DFT results

At the r2SCAN level, one impact of a neutral 5 eV H atom on amorphous Si3N4 with NH2 and NH (rearranged configuration) (incident along the normal, aimed at a point 0.1 Å from the highest Si atom, on a line that passes 0.60 Å from H 0.7 Å above the top and 0.66 Å from N at the top, slab at 0 K) (remark: not checked against measurements; a longer run might end differently; one trajectory, not a mean; a learned potential made the glass; too near zero to tell its sign) shows an energy of the relaxed slab containing the H, plus the ejecta at rest, minus that of the untouched slab and the free projectile of 0.03 eV.
According to RPBE on r2SCAN geometries, one impact of a neutral 50 eV Ar atom on pristine MgO(100) (incident along the normal, aimed at a point 0.1 Å from the middle of the widest gap between the top atoms, on a line that passes 1.40 Å from O at the top and 1.45 Å from Mg at the top, slab at 0 K) (remark: not checked against measurements; one trajectory, not a mean) has an energy of the relaxed slab containing the Ar, plus the ejecta at rest, minus that of the untouched slab and the free projectile of 6.38 eV.